Calculations on Tl2Au2ThTe4 (space group C2/m) with r²SCAN+rVV10 yield a hole effective mass along [010] of 0.67 m₀, a hole effective mass along a direction 10° from [10−1] of 1.8 m₀ and a hole effective mass along a direction 25° from [101] of 3.7 m₀.
With r²SCAN+rVV10, we obtain for ordered Cs2Rb0.5K0.5Sb (space group P-6m2) an effective hole mass parallel to the ab plane of 2.0 m₀ and a c-axis hole mass m_h,c of 2.8 m₀.